Computed values

second transition state in the aqueous cleavage of the Si-H bond of Si(GeH3)3-H (a cluster model of SiGe) by HF, 3 further explicit waters, etchant at 1 mol/L, associative path; at this point: Si-H breaks and H transfer by B3LYP-D4/C-PCM => distance between the central Si and the leaving H 1.824 Å, imaginary-mode frequency νi (magnitude) 797 cm⁻¹
gaseous SiH3(CH2Ph)⁺, doublet, cation of: (benzyl)silane by ωB97X-D3(BJ) => distance from the silicon centre to a ligand hydrogen atom 1.477 Å, distance from the silicon centre to a ligand carbon atom 1.968 Å, smallest angle between Si–C and Si–H bonds at the same Si atom 104 degrees, max. bond angle C-Si-H 107 degrees, minimum H-Si-H angle 112 degrees, widest angle at silicon between two Si–H bonds 113 degrees
transition state in the aqueous cleavage of the Si-H bond of SiH(SiH3)2-H (a cluster model of silicon) by water, no further explicit waters, etchant at 1 mol/L, direct path with no adduct; at this point: Si-O forms, Si-H breaks and H transfer by B3LYP-D4/C-PCM => distance between the central Si and the leaving H 1.932 Å, imaginary-mode frequency νi (magnitude) 1283 cm⁻¹, length of the forming Si–O bond 1.837 Å, angle between the forming bond and the leaving-group bond 68 degrees
the transition state of the gas-phase abstraction SiH4 + O → SiH3 + OH, triplet path by ωB97X-D3(BJ) (remark: a structure keeps a stray imaginary mode) => length of the breaking Si–H bond 1.58 Å, order of the breaking silicon-hydrogen bond from Mayer analysis 0.69, length of the forming O–H bond 1.42 Å, Mayer bond order of the developing oxygen–hydrogen bond 0.31
the product complex of the gas-phase abstraction SiHCl3 + NH2 → SiCl3 + NH3, doublet by ωB97X-D3(BJ) => Si–H distance (bond broken in the reaction) 2.94 Å, MBO of the Si–H bond that breaks in the reaction 0.00, d(N–H) for the bond formed by the reaction 1.01 Å, N-H Mayer bond order (bond formed by the reaction) 0.98
first intermediate in the aqueous cleavage of the Si-H bond of Si(OH)3-H by OH⁻, 3 further explicit waters, etchant at 1 mol/L, associative path; at this point: adduct by B3LYP-D4/C-PCM => distance between the central Si and the leaving H 1.546 Å
first transition state in the aqueous cleavage of the Si-H bond of Si(SiH3)3-H (a cluster model of silicon) by OH⁻ with N(CH3)4⁺, 3 further explicit waters, etchant at 1 mol/L, its parts already together, associative path; at this point: Si-O forms by B3LYP-D4/C-PCM => distance between the central Si and the leaving H 1.483 Å, imaginary-mode frequency νi (magnitude) 111 cm⁻¹, length of the forming Si–O bond 2.300 Å, angle between the forming bond and the leaving-group bond 77 degrees
gaseous Si2H5⁺, singlet, cation of: disilanyl radical by ωB97X-D3(BJ) => distance from the silicon centre to a ligand hydrogen atom 1.475 Å, Si-Si internuclear distance 2.353 Å, H-Si-H angle (at the central atom) 112 degrees, H-Si-Si angle (at the central atom) 124 degrees